DFT results

transition-state theory on r²SCAN+rVV10 (no better than guessing on published processes) predicts that the initial uptake of MoCl5 after the inhibitor acetylacetone (enol) (100 Pa; a full layer wherever it stays) on bare Mo(110) versus AlN(0001), with NH$_2$ on three in four of the top Al atoms and NH$_3$ on the rest (p$_{precursor}$ = 10 Pa) (remark: this method missed its lab check on sticking probabilities; first steps on ideal surfaces, not a film's selectivity; the limits are for a further step that takes 1 s or no time; this approach missed its lab check on selectivity; uptake on AlN may be too low; uptake on Mo(110) is rough) has a lower limit of log10 of the uptake rate on Mo(110) over that on AlN (400 °C) of -2.9, a lower limit of log10 of the uptake rate on Mo(110) over that on AlN (550 °C) of -4.8, a upper limit of log10 of the uptake rate on Mo(110) over that on AlN (400 °C) of 3.6 and a upper limit of log10 of the uptake rate on Mo(110) over that on AlN (550 °C) of 3.2.